DFT results

| Compound | Symmetry | Theory | net magnetization [μB/atom] |
|---|---|---|---|
| Ir3MnSc2 | P-3m1 | DFT (r2SCAN) | 0.74 |